First-principles data

PBE+D3 run on Sn2Cd2Cu4Te7S (space group Cm) (remark: doubtful: it includes the strain energy of another functional's geometry) finished: mixing energy relative to Cu2CdSnTe4 and Cu2CdSnS4 in the I-42m structure = 11.30 meV atom⁻¹
DFT-LDA run on SnCdCu2Te2S2 (space group Fmm2) (remark: doubtful: it includes the strain energy of another functional's geometry) finished: mixing energy relative to Cu2CdSnTe4 and Cu2CdSnS4 in the I-42m structure = 45.00 meV atom⁻¹